Simulation summary

Within PBEsol, Co at the Ru(0001)/TiN(111) coincidence interface with N-terminated TiN (one solute atom per 1.01 nm², matched at 16:13 surface cells, rotated by 13.9°, TiN strained by 0.3% and 0.3%) (remark: not checked against measurements; an idealized interface, with no sites tried inside the TiN) is found to have a segregation energy from a substitutional site in bulk Ru (negative if bound) (most stable site) of -0.21 eV.
W at the [1-100](11-24) STGB in hcp Ru (tilt axis [1-100], boundary plane (11-24)) (one solute atom per 0.65 nm²) was studied in r2SCAN (remark: this method missed its lab check), where its segregation energy from a substitutional site in bulk Ru (negative if bound) (most stable site) equals -0.10 eV.
Cu at the coincidence boundary between Ru (0001) and trigonal α-quartz SiO2 (0001) terminated by O (one solute atom per 0.82 nm², matched at 13:4 surface cells, rotated by 13.9°, SiO2 strained by -0.9% and -0.9%) was studied in RPBE (remark: not checked against measurements; an idealized interface, with no sites tried inside the SiO2), where its segregation energy from a substitutional site in bulk Ru (negative if bound) (most stable site) equals -0.85 eV.
Within r2SCAN, Si at the Ru(0001)/β-Si3N4(0001) coincidence interface (substituting for Ru 1.2 Å from the interface plane, one solute atom per 1.58 nm², matched at 25:3 surface cells, rotated by 30°, Si3N4 strained by 2.6% and 2.6%) (remark: not checked against measurements; an idealized interface, with no sites tried inside the Si3N4) is found to have a segregation energy from a substitutional site in bulk Ru (negative if bound) of -0.34 eV.
Within r2SCAN, Cl at the coincidence interface of Ru(0001) with Al-terminated α-Al2O3(0001) (substituting for Ru 1.0 Å from the interface plane, one solute atom per 0.76 nm², matched at 3:1 surface cells, rotated by 30°, Al2O3 strained by -1.6% and -1.6%) (remark: not checked against measurements; an idealized interface, with no sites tried inside the Al2O3; the cell's two interfaces act on each other across the thin layer; a lower structure may exist) is found to have a segregation energy from a substitutional site in bulk Ru (negative if bound) of -1.79 eV.